First-principles data

[r²SCAN with HSE06 band edges] Cu2HgSiSe2S2 (Fmm2), Se vacancy: (2+/0) defect level above the top of the valence band = 0.06 eV, (2+/0) defect level below the bottom of the conduction band = 1.26 eV
[DFT-r2SCAN] YNiAl4 (Cmcm), (010) surface, ending in 2 Al over Al and, on the other side, ending in Al over Y: mean surface excess energy per unit area = 1.54 J/m², half the trace of the mean surface stress tensor (tensile positive) = 0.7 N/m
[DFT-r2SCAN] orthorhombic SnGaAg₂Ba (Imm2), (001) surface plane, terminated by half a plane of Ag over Ba and, on the other side, terminated by half a plane of Ag over Sn: mean surface excess energy per unit area = 0.78 J/m², half the trace of the mean surface stress tensor (tensile positive) = 0.6 N/m
[DFT-r2SCAN] GeMoO4 (I41md), (100) surface, ending in O over GeMoO2: work function φ = 5.12 eV
[r²SCAN+U] ZnMn2O4 (I41/amd), (101) surface, ending in half a plane of Mn over Zn: specific surface energy = 1.39 J/m²
[DFT-r2SCAN] trigonal V₂C (P3̄m1), (011̄1) surface plane, terminated by V over C: average surface stress (fxx + fyy)/2 (positive in tension) = 2.0 N/m
[DFT-r2SCAN] monoclinic ZnSr₂AsN (P2₁/m), (101̄) surface plane, terminated by As over Sr: specific surface energy = 0.78 J/m²
[DFT-HSE06] Cd0.629Zn0.371Te (F-43m), random alloy: bandgap calculated with spin–orbit coupling (SOC) = 1.53 eV, calculated bandgap bowing coefficient b = 0.27 eV
[DFT-r2SCAN] Ba3Gd4O9 (R32), (0001) surface, ending in Gd over 3 O, from the bulk band edges: ionization potential (IP) = 2.16 eV
[r²SCAN with HSE06 band edges] sillenite TiBi₁₂O₂₀, N-for-O substitution (NO), 8c site (0.19, 0.19, 0.19), most favorable growth conditions for this defect: E_f(q = +3, EF = E_VBM) = -0.39 eV, E_f(q = +2, EF = E_VBM) = 0.84 eV, E_f(q = 0, EF = E_VBM) = 3.50 eV, E_f(q = -1, EF = E_VBM) = 4.54 eV
[DFT-r2SCAN] monoclinic ZrO₂, Zr vacancy diffusion, q = -4 (remark: not checked against measurements): Em (shortest jump, 3.35 Å) = 2.04 eV
[DFT-r2SCAN] monoclinic YP₃O₉ (P2₁/m), (101̄) surface plane, terminated by 2 O over 2 O (out of P₂O₂), O, 2 P (out of P₂O₂), PO, 2 O and 2 O, from the bulk band edges: ionization potential (IP) = 10.18 eV
[DFT-r2SCAN] hexagonal InAuNd (P6̄2m), (101̄0) surface plane, terminated by Nd over Au: outward relaxation of surface Nd atoms relative to the slab center = -0.21 Å
[DFT-HSE06] diamond cubic Si (Fd-3m), Bi on Si's site next to Te on Si's site: (3+/+) defect level above the top of the valence band = 0.11 eV, (3+/+) defect level below the bottom of the conduction band = 1.04 eV, (+/0) defect level above the top of the valence band = 1.06 eV, (+/0) defect level below the bottom of the conduction band = 0.09 eV
[r²SCAN+U] double perovskite MoNiBa₂O₆, (100) surface plane, terminated by half a plane of Ba over O: specific surface energy = 1.23 J/m²
[r²SCAN+rVV10] Nb2S9 (P-1): ΔE_hull = 26 meV/atom, cohesion energy = 4.43 eV atom⁻¹, D_calc = 3.20 g cm⁻³
[DFT-r2SCAN] orthorhombic Co₃Hf₂Si₄ (Pbcn), (110) surface plane, terminated by Hf over Si: average surface stress (fxx + fyy)/2 (positive in tension) = 3.1 N/m
[r²SCAN+rVV10 with HSE06 band edges] monoclinic Se₂S (C2), P-for-S substitution (PS), Δμ at the growth limit of lowest defect ΔHf: E_f(q = +1, EF = E_VBM) = 2.12 eV, E_f(q = 0, EF = E_VBM) = 1.45 eV, E_f(q = -1, EF = E_VBM) = 2.27 eV
[r²SCAN+rVV10 with HSE06 band edges] In2Se3 (Cc), O on Se's site, site 4a at 0.14 0.27 0.9, in the growth that favours it most: midgap formation energy = 0.95 eV
[DFT-HSE06] Ca3GeO (Pnma), (100) surface, ending in Ca over CaGeO, from the bulk band edges (remark: The ionisation energy lies outside the usual range, so it may be wrong): ionization potential (IP) = 1.83 eV
[r²SCAN with HSE06 band edges] orthorhombic BaGe₂O₅ (Cmce), Cl-for-O substitution (ClO), 8e Wyckoff site, (x, y, z) = (0.25, 0.25, 0.25): (+/0) defect level above the top of the valence band = 3.88 eV, (+/0) defect level below the bottom of the conduction band = 0.02 eV
[DFT-HSE06] beta-Ga2O3 (C2/m), Be on Ga's site next to Cl on O's site: pair binding energy for Fermi level at the host's own trapped hole's level (energy released on pairing) = 0.56 eV, pair binding energy for Fermi level in the middle of the gap (energy released on pairing) = 1.41 eV, pair binding energy for Fermi level at the conduction band minimum (energy released on pairing) = 1.41 eV, pair binding energy for neutral defects (energy released on pairing) = 4.40 eV
[DFT-r2SCAN] hexagonal TiS (P6̄m2), isolated Si solute atom (remark: it replaces S; with a chemical potential of -2.97 eV for the replaced atom): enthalpy of dissolution of the solute from its elemental form = 0.29 eV
[DFT-r2SCAN] quartz (SiO₂) (P3₂21), Al–Hf defect pair (AlSi–HfSi) (remark: the host may rearrange around Al_Si–Hf_Si(+1)): pair binding energy for Al_{Si}[+] + Hf_{Si}[0] -> (Al_{Si}-Hf_{Si})[+] (energy released on pairing) = -0.18 eV
[DFT-HSE06] tetragonal Ag₂La₂O₂TeSe (P4mm), N-for-Te substitution (NTe): (+/-) defect level above the top of the valence band = 0.63 eV, (+/-) defect level below the bottom of the conduction band = 1.42 eV
[DFT-r2SCAN] monoclinic CoGe (C2/m), (31-2) surface, ending in Ge over CoGe: outward relaxation of surface Ge atoms relative to the slab center = 0.11 Å
[DFT-r2SCAN] monoclinic Mo₂ZrO₈ (C2/c), (110) surface plane, terminated by O over half a plane of Mo, O, O, 2 O and MoO: occupied surface-state level above the bulk VBM = 0.64 eV, average surface stress (fxx + fyy)/2 (positive in tension) = -0.6 N/m
[r²SCAN with HSE06 band edges] rhombohedral InScO₃ (R3̄), H interstitial defect (Hᵢ): (+/-) defect level above the top of the valence band = 4.04 eV, (+/-) defect level below the bottom of the conduction band = 0.84 eV
[r²SCAN with HSE06 band edges] monoclinic V₂CaO₆ (C2/m), Li-for-Ca substitution (Li_{Ca}) (remark: further charges may be stable): spectral width of the emission at T = 300 K (e⁻ capture, initial q = 0) = 0.64 eV
[DFT-HSE06] epsilon-GaTe (P-6m2), (0001) surface, ending in Te over Ga, from the bulk band edges: ionization potential (IP) = 4.84 eV [observed: GaTe (C2/m): ionisation energy = 4.95 eV]
[r²SCAN+rVV10 with HSE06 band edges] rock-salt SrSe (Fm3̄m), Nd-for-Sr substitution (NdSr), Δμ at the growth limit of lowest defect ΔHf (remark: further charges may be stable): E_f(q = +1, EF = E_VBM) = -2.30 eV, E_f(q = 0, EF = E_VBM) = 0.71 eV
[r²SCAN+rVV10 with HSE06 band edges] monoclinic BiSb₃Te₆ (Cm), Pb-for-Bi substitution (PbBi), Δμ at the growth limit of lowest defect ΔHf: midgap formation energy = -0.10 eV